First-principles data

sinoite (Si$_2$N$_2$O), point defect $\mathrm{Cu_{i}}^{0}$, 30-atom simulation cell
functional: PBEsol
net spin magnetisation per cell: 0.974 μ_B
largest local magnetic moment (spin contribution): 0.267 μ_B

SnSi5 (space group Imm2), (010) surface, 5.9 Å film, hydrogen-capped
functional: PBE
E$_{vac}$ − E$_{CBM}$: 3.24 eV

ordered In$_{0.8}$Ga$_{0.2}$Sb(010) slab (space group #8), film thickness 4.6 Å
functional: PBE
E$_{vac}$ − E$_{CBM}$: 3.81 eV

ScCrFeCoO6 (space group R3)
functional: PBEsol
atomic volume: 9.7 Å3/atom

CoTe (space group #194)
functional: PET-OMat-S (machine-learned potential)
atomic volume: 17.5 Å3/atom

zinc-blende Sn$_{0.5}$Ge$_{0.5}$(110) slab, 6.6 Å thick hydrogen-passivated film
functional: rev-vdW-DF2
theoretical smallest valence-to-conduction band gap at the same k-point: 0.895 eV

LaMnAs (space group #129)
functional: SevenNet-0 (machine-learned potential)
atomic volume: 20.9 Å3/atom

Hf$_3$InN$_4$ (space group #221)
functional: PBEsol
a-axis lattice constant: 4.561 Å